Calculated properties

[r²SCAN+U] Cs4CdNi3F12 in R-3m: net magnetization = 0.0 μB/atom